## W(110) (clean surface), reaction [C8H17S]* + HfCl4 → Cl* + [C8H17S]HfCl3* at a full inhibitor layer of 1-octanethiol (bound by OctSH → C8H17S* + ½ H2; 6.1 per nm²), less one molecule per cell,, 1.48 nm² supercell, gas pressure 10 Pa
transition-state theory on rev-vdW-DF2//r²SCAN+rVV10 results
remark: not checked against measurements; from a constrained structure, not a true saddle; the product can fall back, so it assumes a further step that takes 1 s; the top may be a constrained point on the way into the layer; with estimated vibrations
log10 of the site-normalised net rate (s⁻¹) at 150 °C, parallel reactions not considered: -17.5
log10 of the site-normalised net rate (s⁻¹) at 250 °C, parallel reactions not considered: -16.5
log10 of the site-normalised net rate (s⁻¹) at 350 °C, parallel reactions not considered: -16.1

## a-HfO2 with a surface OH coverage of 6.7 per nm², reaction O-[C4H12NSi]* + HfI4 → O-HfI3* + [C4H12NSi]I at a full inhibitor layer of bis(dimethylamino)dimethylsilane (bound by SiMe2(NMe2)2 + H* → SiC4H12N* + C2H7N; 1.7 per nm²), less one molecule per cell,, 1.19 nm² supercell, gas pressure 10 Pa
transition-state theory on r²SCAN+rVV10 results
remark: not checked against measurements; one patch of a glass that a learned potential made; with estimated vibrations
log10 of the site-normalised net rate (s⁻¹) at 150 °C, parallel reactions not considered: -5.1
log10 of the site-normalised net rate (s⁻¹) at 250 °C, parallel reactions not considered: -3.7
log10 of the site-normalised net rate (s⁻¹) at 350 °C, parallel reactions not considered: -3.4

## bare Cu(111), reaction [C6H5N]H* + Ru(EtCp)(NC4H4) → [C6H5N]Ru(NC4H4)* + EtCpH (Ru(EtCp)(NC4H4) = (ethylcyclopentadienyl)(pyrrolyl)ruthenium) at a full inhibitor layer of aniline (bound by aniline → C6H6N* + ½ H2; 5.4 per nm²), less one molecule per cell,, 1.48 nm² cell, gas at 10 Pa
transition-state theory on optB88-vdW//r²SCAN+rVV10 results
remark: not checked against measurements; a lower path may exist; from a constrained structure, not a true saddle; the final products' energy is unknown; with estimated vibrations
log10 of the site-normalised net rate (s⁻¹) at 150 °C, parallel reactions not considered: -65.5
log10 of the site-normalised net rate (s⁻¹) at 250 °C, parallel reactions not considered: -53.1
log10 of the site-normalised net rate (s⁻¹) at 350 °C, parallel reactions not considered: -44.7

## clean TiN (100) facet, reaction AlH3(NMe3) → AlH3* + NMe3* (AlH3(NMe3) = trihydrido(trimethylamine)aluminium), 1.16 nm² supercell, gas pressure 10 Pa
transition-state theory on rev-vdW-DF2//r²SCAN+rVV10 results
remark: this method missed its lab check on sticking probabilities; a lower path may exist; its electronic state is in doubt; the product can fall back, so it assumes a further step that takes 1 s; the saddle may be that of another motion
log10 of the site-normalised net rate (s⁻¹) at 150 °C, parallel reactions not considered: 2.2
log10 of the site-normalised net rate (s⁻¹) at 250 °C, parallel reactions not considered: 1.7
log10 of the site-normalised net rate (s⁻¹) at 350 °C, parallel reactions not considered: 1.2
log10 of the site-normalised net rate (s⁻¹) at 450 °C, parallel reactions not considered: -0.3

## a-SiO2 with a surface OH coverage of 4.1 per nm², reaction O-[C10H23Si]* + MoCl5 → O-MoCl4* + [C10H23Si]Cl at a full inhibitor layer of (dimethylamino)dimethyl(octyl)silane (bound by SiMe2(nOct)(NMe2) + H* → SiC10H23* + C2H7N; 2.8 per nm²), less one molecule per cell,, 1.45 nm² supercell, gas pressure 10 Pa
transition-state theory on optB88-vdW//r²SCAN+rVV10 results
remark: not checked against measurements; one patch of a glass that a learned potential made; the reference layer relaxed to a lower form; the slab has a lower form; with estimated vibrations
log10 of the site-normalised net rate (s⁻¹) at 250 °C, parallel reactions not considered: -21.3
log10 of the site-normalised net rate (s⁻¹) at 400 °C, parallel reactions not considered: -17.1
log10 of the site-normalised net rate (s⁻¹) at 550 °C, parallel reactions not considered: -14.3

## Ru(10-10) (clean surface), reaction MoCl5 → MoCl4* + Cl* at a full inhibitor layer of aniline (bound by aniline → C6H6N* + ½ H2; 3.3 per nm²), less one molecule per cell,, 0.92 nm² supercell, gas pressure 10 Pa
transition-state theory on optB88-vdW//r²SCAN+rVV10 results
remark: not checked against measurements; its electronic state is in doubt; r2SCAN+rVV10's magnetism here may be an artefact; the inhibitors move aside, over an unknown barrier; the product can fall back, so it assumes a further step that takes 1 s; with estimated vibrations
log10 of the site-normalised net rate (s⁻¹) at 250 °C, parallel reactions not considered: 0.8
log10 of the site-normalised net rate (s⁻¹) at 400 °C, parallel reactions not considered: 0.6
log10 of the site-normalised net rate (s⁻¹) at 550 °C, parallel reactions not considered: 0.5